First-principles data

formula & case & method & remark & N 1s core-level binding energy relative to EF (calibrated against one experimental peak) [eV] \\
\hline
Ru(0001) (clean surface) & N atom (bonded to 2 C and Sn, and to Ru of the surface; one of 2 alike) of intact adsorbed Sn(NMe2)4, θ = 0.99 nm⁻² & PBEsol ΔSCF on r2SCAN+rVV10 geometries & its lab check passed, but had no case like this; partly dissociated, with a bond stretched by over 18%; at best metastable, as a reacted form is lower & 397.81 \\